Simulation summary

La₃GaN (Pm3̄m) by r²SCAN => surface energy for the energetically favored orientation and termination 0.71 J m⁻², work function Φ for the most stable facet and termination 2.56 eV
Li2(NH3)Te (C2/m) by G0W0 with spin-orbit coupling => calculated bandgap energy 3.93 eV
NaFe₄Pt₂ (P4₂/mnm) by r²SCAN => enthalpy of formation -0.05 eV per atom
Ba₂₃Sr₆BeO₃₀ (P1) by PBE0 => enthalpy of formation -2.60 eV per atom
Zn₃SnO₂F₆ (P2/m) by DD-r²SCANH with spin-orbit coupling => difference between the lowest direct and fundamental band gaps (E_dir − Eg) in DD-r2SCANH 0.00 eV
Mg₄Ti₃O₁₀ (P1̄) by HSE06 => calculated direct band gap 4.63 eV, mass density 3.59 g/cc, decomposition energy ΔEd (compound minus competing phases) 45 meV per atom
Mg₂Zr₃Sb₃N (P6₃/mcm) by r²SCAN => net magnetic moment μ 0.00 μB per atom
Ta2W3Au2 (I4/mmm) by PBEsol => cell volume per atom 16.5 Å^3/atom